Calculated properties

When SmCo2B2 (I4/mmm) is calculated with optB86b-vdW+U, the calculated E_gap is 0.00 eV.
We ran HSE06 hybrid DFT on tetragonal ScGeSe (P4/nmm) and found that its DOS within ~0.2 eV of EF is 0.256 states/eV per atom.
When P substituting for As in Pa3As4 (I-43d) (1 in 16) is calculated with SG4, the DOS within ~0.4 eV of EF is 1.442 states/eV per atom.
When a Mn_P center (site 2 of 2) in orthorhombic CdP2 (site fraction 1/16) is calculated with DFT (PBEsol), the energy of substitution is 2.63 eV.
We ran HSE06 hybrid DFT on a (11-20) slab of rhombohedral RbLaSe2 (R-3m) (slab thickness = 17.6 Å) and found that its calculated E_gap is 2.76 eV.
When a (0 1 0) slab of monoclinic Cs6AlSb3 (P21/m) (slab thickness = 6.4 Å) is calculated with PET-OMat-S (machine-learned potential), the surface energy is 0.14 J/m2.
We ran DFT (PBEsol) on Cs2MoOCl5 (I4mm) and found that its average electron effective mass is 1.81 m_0.
We ran Stillinger-Weber (force field) on Cd4HgS2TeSe2 (Cm) and found that its transverse wave speed cT in a polycrystalline solid is 2.174 km s⁻¹ and its θD from elastic constants is 238.2 K.
We ran PET-OMat-S (machine-learned potential) on a neutral Al-on-Ti antisite (6-fold site) in Ti3Ta2Al2C3 (R-3m) (40-atom cell, from the pure elements) and found that its formation enthalpy is 2.98 eV.
We ran r²SCAN+rVV10+SOC on a Zr_Y center in hcp Y (site fraction 1/36) and found that its DOS within ~0.4 eV of EF is 1.581 states/eV per atom.
We ran r²SCAN+D3(BJ) on a neutral Ti_Pt center in trigonal TiPtS4 (P-3m1) (cell size N_atoms = 36) and found that its average displacement of first-nearest-neighbor atoms away from the defect site is 0.060 Å and its largest host-atom relaxation distance is 0.165 Å.
We ran MVS on a neutral Sb vacancy in Al4As3Sb (Amm2) (48-atom cell) and found that its calculated largest spacing between adjacent energy levels near the Fermi level is 1.122 eV and its calculated energy gap between occupied and unoccupied states is 0.000 eV.